Computed values

formula; system; method; remark; result
C-doped GaP (F-43m, 7.7×10²⁰ cm⁻³, 3.12% of Ga sites substituted); neutral dopants arranged periodically, fixed undoped r2SCAN cell, without spin-orbit interaction; LAK on r2SCAN geometries; not checked against measurements; "computed average position of the spin-minority impurity-derived gap band with respect to the valence band top 1.77 eV; computed lowest energy of the in-gap impurity band in the minority-spin channel with respect to the valence band edge 1.36 eV; computed height of the minority-spin in-gap dopant band top above the VB edge 1.90 eV; band filling of the minority-spin impurity states in the gap 27 %; C contribution to the minority-spin impurity band in the band gap 18 %; contribution from the neighbours of C to the impurity band in the band gap (minority spin) 33 %"
P-4m2 phase of GaAlAs₂ with oxygen substituted for 1.56% of its arsenic atoms (3.4×10²⁰ dopants per cm³); ordered alloy, periodic array of neutral dopants, at the undoped r2SCAN lattice, site symmetry mm2, no spin-orbit coupling; r2SCAN; "not checked against measurements; another form is close in energy, and other methods may prefer it"; "computed average position of the spin-minority impurity-derived gap band with respect to the valence band top 1.35 eV; computed lowest energy of the in-gap impurity band in the minority-spin channel with respect to the valence band edge 0.98 eV; computed height of the minority-spin in-gap dopant band top above the VB edge 1.51 eV; band filling of the minority-spin impurity states in the gap 2 %; O contribution to the minority-spin impurity band in the band gap 7 %; contribution from the neighbours of O to the impurity band in the band gap (minority spin) 40 %"